We ran LDA on rhodochrosite (MnCO3) [R-3c] and found that its magnetization M is 0.00 μB/atom. When ThBi [Pm-3m] is calculated with r²SCAN+D3(BJ)-ATM, the calculated VBM–CBM gap is 0.00 eV.